DFT results

DFT (r2SCAN) gives LiPdTe (space group F-43m) a volume of 19.8 Å³ per atom.
r²SCAN+rVV10 predicts that Sn4SCl6 (space group Cm) has a volume of 26.3 Å³ per atom.